Calculated properties

[PET-MAD-S 1.6 (machine-learned potential)] GeSb2Te4, sheet, +2% uniaxial strain along a shortest lattice vector, other dimensions held: ΔE vs. the undeformed cell = 2.131 meV/atom, uniaxial stress (tension positive) = 1.494 N/m
[PET-OMat-S (machine-learned potential)] Ta2WMo2 in Fmmm, #69, under biaxial strain of +1.5% in the (001) plane: average volume per atom = 17.0 Å³ per atom
[PET-OMat-S (machine-learned potential)] HgCdSTe in R3m, #160: Voigt–Reuss–Hill shear modulus = 12.80 GPa, E_Hill = 34.69 GPa, C11 = 61.98 GPa, C12 = 29.15 GPa, C13 = 26.75 GPa, C33 = 70.52 GPa
[r²SCAN+rVV10] ZnHgI4 in P-4m2, #115, uniaxial strain ∥ [100]: -2.4%: average volume per atom = 37.5 Å³ per atom
[PBEsol] Zn4ZrSb2As2 in P4/mmm, #123, under biaxial strain of +3% in the (001) plane: cell parameter a = 4.053 Å, length of lattice vector c = 12.47 Å, ρ_calc = 6.048 g/cc, average nearest-neighbor distance = 2.681 Å, shortest bond length from Zn to its first coordination sphere = 2.627 Å, maximum distance from Zn to its first-shell neighbors = 2.866 Å
[PBE] Ca2SeSO6 in Pmn21, +2.4% biaxial strain in the (001) plane: ΔE vs. the undeformed cell = 2.908 meV/atom, mean in-plane stress σ∥ (positive = tensile) = 1.401 GPa
[PBEsol] La2CoTiO6 in Fm-3m, #225: average volume per atom = 11.4 Å³ per atom
[r²SCAN+SOC] Pb3SiGe4 in P-43m, #215: calculated Eg = 0.00 eV
[PBE] Ni3GeSi2 in Pmm2, #25, under biaxial strain of +2% in the (001) plane: average DOS within approximately ±0.4 eV of the Fermi level = 0.314 states/eV per atom, ΔE vs. the undeformed cell = 8.412 meV/atom, mean in-plane stress σ∥ (positive = tensile) = 5.330 GPa
[PBE] AlBNP in P3m1, #156: average volume per atom = 11.6 Å³ per atom
[PBEsol] HfRuWN3 in I4mm, #107: formation enthalpy = -0.50 eV/atom
[TPSS] InAl2BAs4 in P3m1, #156: calculated Eg = 0.00 eV